Simulation summary

Compound	Symmetry	System	Method	Result
Cu	Fm-3m, cubic	Si_Cu-O_i pair, 108-site cell, d_pair = 3.28 Å, 3 host neighbors in common, CN(O–Cu) = 6	r2SCAN	change in total relaxation volume on association of the two defects -0.1 Å3; largest shift in position of any host atom 0.21 Å; partial charge on silicon from Bader analysis 0.09 e; closest Si-Cu contact 2.46 Å; off-centre shift of silicon relative to its lattice site 0.12 Å; partial charge on oxygen from Bader analysis -1.15 e
Al	Fm-3m, cubic	F_Al–H_i pair (with F off-center), 108-site cell, pair separation 2.19 Å, 2 common host neighbours, F with 3 and H with 4 Al neighbours	r2SCAN	change in total relaxation volume on association of the two defects -0.4 Å3; largest shift in position of any host atom 0.20 Å; partial charge on fluorine from Bader analysis -1.03 e; closest F-Al contact 1.95 Å; off-centre shift of fluorine relative to its lattice site 1.55 Å; partial charge on hydrogen from Bader analysis -1.11 e